Simulation summary

compound & symmetry & system & functional & remark & result \\
\hline
H-covered Si(001)-2×1 & - & neutral Bi atom on Si's site, 2.36 nm² cell & rev-vdW-DF2//r²SCAN+rVV10 & r2SCAN+rVV10 missed its lab check & segregation energy from the ninth atomic layer to the second atomic layer (negative if favourable) -0.31 eV; segregation energy from the ninth atomic layer to the third atomic layer (between the dimer rows) (negative if favourable) -0.21 eV; segregation energy from the ninth atomic layer to the third atomic layer (under a dimer row) (negative if favourable) 0.06 eV; segregation energy from the ninth atomic layer to the fourth atomic layer (between the dimer rows) (negative if favourable) -0.18 eV; segregation energy from the ninth atomic layer to the fourth atomic layer (under a dimer row) (negative if favourable) 0.17 eV; segregation energy from the ninth atomic layer to the sixth atomic layer (negative if favourable) 0.00 eV \\
gas-phase reaction GaH2(vinyl) → GaH3 + C2H2 & - & - & ωB97M-V//PBE0-D3(BJ) & not checked against measurements & reaction enthalpy change, ΔH$_{rxn}$ (298 K) 171.5 kJ/mol; free energy change ΔG for the reaction at 298 K, 1 bar 135 kJ/mol; free energy change ΔG for the reaction at 500 K, 1 bar 111 kJ/mol; free energy change ΔG for the reaction at 700 K, 1 bar 86 kJ/mol \\
OH adsorbed on bare β-Mo2N(001) & - & coverage 0.69 per nm², intact & vdW-DF2 & the surface is metastable, as it has a lower form & shortest bond length between an O atom of the adsorbate and an Mo atom of the surface 1.99 Å \\
HfO$_{2}$/SiO$_{2}$/Si(001) stack with La doping in the dielectric & - & O atom (bonded to 2 Si at 1.62 to 1.64 Å with an angle of 141°; 3.0 Å into the amorphous SiO2 from the Si/SiO2 interface at the channel's lower face) in a stack & HSE06 ΔSCF & atoms' shifts narrowly missed their lab check; one small model of the interface & O 1s binding energy minus its mean inside the amorphous SiO$_{2}$ on the top side of the channel -0.05 eV \\
rutile stannic oxide & P4$_{2}$/mnm & Mg$_\text{Sn}$, ground-state configuration in each charge state & HSE06 & not checked against measurements & relaxation volume at charge -1, Fermi level at the top of the valence band 2.0 Å³; trace of the relaxation volume tensor for q = -1, E$_{F}$ at the CBM -6.8 Å³ \\
ClF3 adsorbed on α-cristobalite SiO2(101) with 4.9 single silanols per nm² & - & coverage 0.61 per nm², intact & r²SCAN+rVV10 & at best metastable, as a reacted form is lower in r2SCAN+rVV10 & shortest bond length between an Cl atom of the adsorbate and an O atom of the surface 2.38 Å; shortest hydrogen bond donated by surface O-H groups, H···F distance 1.80 Å; largest Δd(Cl-F) on adsorption 0.129 Å \\
pristine (100) surface of TiN & - & reaction Hf(NMe2)4 → C8H23HfN4* + H* (by C-H scission, on the surface's metal atoms; Hf(NMe2)4 = tetrakis(dimethylamido)hafnium) at a full inhibitor layer of 3-hexyne (bound by hexyne → C6H9* + ½ H2; 2.8 per nm²), simulation cell cross-section 1.78 nm² & optB88-vdW//r²SCAN+rVV10 & not checked against measurements; a product has no bond to the surface, and might desorb; its electronic state is in doubt & reaction energy to the adsorbed products, relative to the separated reactants 0.73 eV \\
gas-phase reaction CH2CHCHCHCCH → CH2CHCHCCCH + H & - & - & r²SCAN-D4//PBE0-D3(BJ) & not checked against measurements & molar enthalpy of reaction at 298 K 385.8 kJ/mol \\
AuCuSn & I4/mmm & single-crystalline, specularity parameter p = 0, average over crystal orientations & r²SCAN + SOC + a Boltzmann size-effect model & not checked against measurements; its bulk resistivity comes from a calculation that missed its lab check & electrical resistivity as a 5 nm thin film at 295 K 24.5 μΩ-cm; electrical resistivity as a 10 nm thin film at 295 K 18.7 μΩ-cm; electrical resistivity as a 20 nm thin film at 295 K 15.6 μΩ-cm; electrical resistivity as a 50 nm thin film at 295 K 13.8 μΩ-cm \\
silicon & Fd$\bar{3}$m & C_Si at the (111) extrinsic stacking fault, charge state 0 & HSE06 on r²SCAN geometries & not checked against measurements & segregation energy at the site closest to the fault plane (negative = bound) 0.018 eV; E$_{seg}$ at the most stable site near the fault, negative for binding 0.001 eV \\
C$_{2}$H$_{5}$(a) → CH$_{3}$(a) + CH$_{2}$(a), IrAl(110), Al/Ir termination & - & - & harmonic transition-state theory on r²SCAN+rVV10//rev-vdW-DF2 & the same calculation in rev-vdW-DF2 missed its lab check on barriers & log10 of the forward rate coefficient in s⁻¹ at 200 °C -3.0; log10 of the forward rate coefficient in s⁻¹ at 300 °C -0.3; log10 of the forward rate coefficient in s⁻¹ at 400 °C 1.6; common logarithm of the rate constant of the back reaction in s⁻¹ per site, at 300 °C and unit coverages 1.2 \\
wurtzite GaN & P63mc & interstitial Ag, net spin 1 μB at charge +2 and 0 μB at charge +1 & HISS & such barriers missed their lab check, and real ones can be far lower & classical activation energy for hole capture at charge +1, from the CC diagram 0.00 eV; non-radiative hole-capture barrier by Marcus theory, starting from charge state +1 0.00 eV \\